## ordered Rb$_{0.5}$Na$_{0.5}$ZnP (P$\bar{3}$m1)
DFT-HSE06 results
frequency of the lowest Γ-point optical mode (negative values denote imaginary frequencies): 60.22 cm^-1

## CdHg2S3 (Cmc21)
r2SCAN+D4 results
m$_h$* (harmonic average over directions): 0.170 m_0